DFT results

Q: What does MACE-MPA-0 (machine-learned potential) give for a neutral Fe vacancy defect (site 1 of 4) in Fe4Co3PtNi2 (No. 38) (50-atom cell, μi = μi(pure element))?
A: The defect formation enthalpy ΔHf is 1.73 eV.

Q: What does DFT (LDA) give for a neutral Ga-on-Al antisite defect (site 2 of 2) in Ga2Al3P5 (No. 119) (50-atom cell, μi = μi(pure element)) (remark: doubtful: it includes the strain energy of another functional's geometry)?
A: The defect formation enthalpy ΔHf is 0.44 eV.

Task: estimate the hybrid DFT (HSE06) result for neutral Ar in an interstitial position in LaIr6Sn4 (No. 187) (33-atom cell, μi = μi(pure element)) (remark: doubtful: it includes the strain energy of another functional's geometry).
Answer: defect formation enthalpy ΔHf 7.73 eV

Task: estimate the PET-MAD-S 1.6 (machine-learned potential) result for a neutral Al vacancy (next to 6 Al, 6 Ni and 2 Pt) in PtNi3Al4 (I4/mmm) (32-atom cell, from the pure elements).
Answer: defect formation enthalpy ΔHf 2.11 eV

Q: What does SevenNet-0 (machine-learned potential) give for a neutral Al-on-Ga antisite defect (site 4 of 4) in InGa4Al2As7 (No. 160) (42-atom cell, μi = μi(pure element))?
A: The defect formation enthalpy ΔHf is -0.37 eV.

Q: What does DFT (r2SCAN) give for a neutral Cu vacancy defect in Pt3Cu2 (No. 166) (copper-rich, 35 atoms/cell)?
A: The defect formation enthalpy ΔHf is 1.21 eV.

Q: What does DFT-PBEsol give for a neutral Si vacancy defect (site 2 of 2) in LaThPt4Si4 (No. 12) (30-atom cell, μi = μi(pure element))?
A: The defect formation enthalpy ΔHf is 2.39 eV.

Task: estimate the hybrid DFT (HSE06) result for a neutral Pt vacancy in MgRh2Pt (P4/mmm) (32-atom cell, from the pure elements) (remark: doubtful: it includes the strain energy of another functional's geometry).
Answer: defect formation enthalpy ΔHf 2.98 eV

Task: estimate the MACE-MPA-0 (machine-learned potential) result for a neutral O interstitial in Cd6SnO8 (No. 225) (30-atom cell, μi = μi(pure element)).
Answer: defect formation enthalpy ΔHf 1.18 eV

Q: What does DFT (r2SCAN) give for a neutral Ru vacancy in Y3Ru2Al9 (Immm) (28-atom cell, from the pure elements)?
A: The defect formation enthalpy ΔHf is 2.48 eV.

Task: estimate the PET-MAD-S 1.6 (machine-learned potential) result for a neutral Au vacancy defect (site 4 of 4) in La3Au8Al3 (No. 2) (28-atom cell, μi = μi(pure element)).
Answer: defect formation enthalpy ΔHf 1.32 eV

Q: What does PET-OMAD-S (machine-learned potential) give for a neutral Si-on-Ge antisite defect (site 3 of 3) in Si5Ge3Sn2 (No. 44) (30-atom cell, μi = μi(pure element))?
A: The defect formation enthalpy ΔHf is 0.04 eV.